Task: estimate the r²SCAN result for Pt2B (space group No. 194).
Answer: net magnetization 0.0 μB/atom